Simulation summary

tetragonal AgCuBi in #107, on the lattice of AgCuIn by HSEsol -> DOS within ~0.2 eV of EF 0.256 states/eV per atom, average vF 12.23 10⁵ m/s
Rh5Mg in Cmmm by HSE06 -> DOS within ~0.2 eV of EF 0.863 states/eV per atom
Zr5C2N3 in P-6m2 by OFR2 -> DOS within ~0.2 eV of EF 0.493 states/eV per atom
orthorhombic Ta2NbSi in #40, -0.5% biaxial strain in the (010) plane by r²SCAN+rVV10 -> DOS within ~0.2 eV of EF 1.042 states/eV per atom, E(ε) − E(0) 0.876 meV atom⁻¹, ⟨σ∥⟩ (tension positive) -1.600 GPa